Computed values

| crystal | symmetry | functional | remark | highest zone-center phonon frequency [cm⁻¹] |
|---|---|---|---|---|
| Hg2P3Cl | C2/c | r²SCAN+rVV10 | without LO-TO splitting | 464 |
| PdSiS | Pca21 | r²SCAN+rVV10 | without LO-TO splitting | 455 |
| Rb2ScReO6 | Fm-3m | r²SCAN | without LO-TO splitting | 851 |
| RbNa3Mg4F12 | Pmc21 | r²SCAN | without LO-TO splitting | 588 |
| Li2CuAlP2 | I-42d | r²SCAN | without LO-TO splitting | 477 |
| NaLiZnCl4 | Pna21 | r²SCAN+rVV10 | without LO-TO splitting | 396 |
| Na3Cu3OTe2 | P31m | r²SCAN | without LO-TO splitting | 410 |
| LuAgTe2 | I41/amd | r²SCAN+rVV10 | without LO-TO splitting | 145 |
| sodium yttrium tetrafluoride | P4/mmm | r²SCAN | without LO-TO splitting | 422 |
| Tl2Bi2TeSe3 | R3m | r²SCAN | without LO-TO splitting | 157 |
| Ba2HfTe2Se2 | Pnma | r²SCAN+rVV10 | without LO-TO splitting | 272 |
| SbTeI | R3m | HSE06+D3 | without LO-TO splitting | 194 |